Calculated properties

According to r2SCAN+rVV10, a freestanding (110)-oriented ZrO2 thin film 8 cation layers thick, cut from the ferroelectric orthorhombic Pca2_1 phase (c as the polar axis, uptake of 3 HF per surface in a 37 Å² cell) (remark: not checked against measurements) has a mean interplanar spacing of cation planes 1 and 2 over both film surfaces, indexed from each surface inwards of 1.645 Å, a mean interplanar spacing of cation planes 2 and 3 over both film surfaces, indexed from each surface inwards of 2.020 Å, a mean interplanar spacing of cation planes 3 and 4 over both film surfaces, indexed from each surface inwards of 1.637 Å and a mean interplanar spacing of cation planes 4 and 5 over both film surfaces, indexed from each surface inwards of 2.029 Å.
At the r2SCAN+rVV10 level, a t-HfO2 (100) slab in vacuum (P42/nmc, 8 cation layers) (top and bottom surfaces each with 1 NH3 added per 37 Å², Miller indices of the 3.6 × 3.6 × 5.2 Å cell) (remark: not checked against measurements; it may have no barrier to the lower form; only metastable) shows a mean interplanar spacing of cation planes 1 and 2 over both film surfaces, indexed from each surface inwards of 1.407 Å, a mean interplanar spacing of cation planes 2 and 3 over both film surfaces, indexed from each surface inwards of 2.073 Å, a mean interplanar spacing of cation planes 3 and 4 over both film surfaces, indexed from each surface inwards of 1.601 Å and a mean interplanar spacing of cation planes 4 and 5 over both film surfaces, indexed from each surface inwards of 1.969 Å.
At the r2SCAN+rVV10 level, a free-standing (100) slab of monoclinic (P21/c) Hf0.5Zr0.5O2 with 6 cation layers (alternating planes of hafnium and zirconium, subjected to a biaxial strain of +1.5%, pristine surfaces) (remark: not checked against measurements) shows a mean interplanar spacing of cation planes 1 and 2 over both film surfaces, indexed from each surface inwards of 2.165 Å, a mean interplanar spacing of cation planes 2 and 3 over both film surfaces, indexed from each surface inwards of 2.772 Å and a mean interplanar spacing of cation planes 3 and 4 over both film surfaces, indexed from each surface inwards of 2.208 Å.